DFT results

The vacancy-Si pair (V_Al–Si_Al) in wurtzite AlN (charge +1, spin 3/2, about C1 symmetry, nucleus: Al with 4 N at 1.87 to 1.89 Å, 1.87 Å from the atom with the most spin) was studied in DD-PBE0 on HSE06 geometries (remark: the ground state is unsure; the isotropic part lacks core polarization), where its ²⁷Al isotropic hyperfine coupling constant equals -9.62 MHz and its ²⁷Al dipolar hyperfine coupling b (A∥ = a_iso + 2b) equals 0.40 MHz. Interstitial Ta in α-Al2O3 in R-3c (charge +2, spin 1/2, about Ci symmetry, nucleus: Al with 6 O at 1.77 to 2.22 Å, 2.33 Å from the atom with the most spin, mean of 2 alike) was studied in r²SCAN on HSE06 geometries (remark: this charge is never the stable one; the isotropic part lacks core polarization), where its ²⁷Al isotropic hyperfine coupling constant equals -27.1 MHz and its ²⁷Al dipolar hyperfine coupling b (A∥ = a_iso + 2b) equals -0.75 MHz.